First-principles data

| compound | symmetry | system | functional | remark | rigid ΔW_sep per Cu atom (doped minus pure crystal) [eV] | rigid-block cohesive strength estimated at the separation of maximum traction in r2SCAN [GPa] | relative change in cohesive strength vs. the pure crystal (estimated at the r2SCAN peak-stress separation) [%] |
|---|---|---|---|---|---|---|---|
| TaN | P-6m2 | cleavage through a sheet of Cu on Ta sites in the (10-10) plane, WC-type structure, 2.95 Cu per nm² or 1 per 4 primitive cells of the plane, neutral cell, cut between atomic planes 1.70 Å apart, with N outermost on one side and Ta on the other | r²SCAN+rVV10 on r²SCAN geometries | not checked against measurements; r2SCAN probably overstates the clean faces' magnetism | -4.18 | 45.9 | -29.4 |